r²SCAN run on SnGe4O9 (C2) finished: strongest infrared line = 777 cm-1, strongest infrared line's intensity = 1394 km/mol, total infrared intensity = 10338 km/mol, highest polar longitudinal frequency = 988 cm-1
r²SCAN run on Lu2O4 (C2/m) finished: strongest infrared line = 302 cm-1, strongest infrared line's intensity = 874 km/mol, total infrared intensity = 3018 km/mol, highest polar longitudinal frequency = 583 cm-1
r²SCAN and HSE06 run on CuPF7 (Imma) finished: strongest infrared line = 732 cm-1, strongest infrared line's intensity = 850 km/mol, total infrared intensity = 2923 km/mol, highest polar longitudinal frequency = 990 cm-1
r²SCAN run on NbCaO2N (Pmc2_1) finished: strongest infrared line = 735 cm-1, strongest infrared line's intensity = 1579 km/mol, total infrared intensity = 9982 km/mol, highest polar longitudinal frequency = 984 cm-1